Computed values

[DFT (r2SCAN)] In-Ga-Zn oxide (amorphous, 5:1:6 metal atomic ratio), metal atom (of those within 4 Å) whose 1s level changes most at an O vacancy (charge +2) (remark: such values missed their lab check; a learned potential made the glass; some sites include a lasting rearrangement of the glass): zinc-67 quadrupolar coupling magnitude C_Q averaged across 14 sites where the atom is zinc = 37.1 MHz, minimum magnitude of the ⁶⁷Zn quadrupolar coupling constant C_Q over 14 sites where that atom is Zn = 15.5 MHz, ⁶⁷Zn C_Q magnitude (max of 14 Zn sites) = 57.4 MHz, ⁶⁷Zn NQCC (C_Q) magnitude scatter (1σ, N = 14 Zn sites) = 16.2 MHz, average of abs(C_Q) for zinc-67 over the 5 sites where it is bound to 3 O = 53.3 MHz, average of abs(C_Q) for zinc-67 over the 8 sites where it is bound to 4 O = 29.5 MHz